First-principles data

monoclinic TaW₃S₄Se₄ in #8, Cl substituting for Se (ClSe) (site 4 of 4), 1 out of 8 by SCAN+rVV10 => electronic density of states near the Fermi level (within about 0.4 eV) 0.170 states/eV per atom
cubic Co₃Ni in #221 by PBEsol => cell parameter a 3.466 Å, mass density 9.390 g/cc, mean nearest-neighbour (NN) spacing 2.451 Å, shortest interatomic distance 2.451 Å
β-GaN, vanadium substituting for Ga, 1 out of 16 by HSE06 (remark: doubtful: it includes the strain energy of another functional's geometry) => ΔE_sub -0.63 eV
tetragonal Ta₃W₂Ru in #123, (110)-oriented surface, 4.5 Å slab by HSEsol => electron work function 4.64 eV
tetragonal CoNi₃Cu₄ in #99, neutral missing Co atom (VCo), periodic cell with 32 atoms by r2SCAN+rVV10 => electronic density of states near the Fermi level (within about 0.4 eV) 0.733 states/eV per atom, degree of spin polarisation around E_F -57.94 %, net spin magnetisation per cell 13.01 μ_B, maximum atom-resolved spin moment 2.091 μ_B
TaWMoP3 in R3, Ti substituting for Ta, 1 in 4 by r2SCAN => ΔE_sub -0.72 eV
tetragonal TlAlPo₂ in #140, (101)-oriented surface, 10.7 Å slab by LDA => surface energy σ 0.50 J/m2
YNbSi in I4/mmm, (100) surface, 7.9 Å film by vdW-DF2 => electronic density of states near the Fermi level (within about 0.2 eV) 1.156 states/eV per atom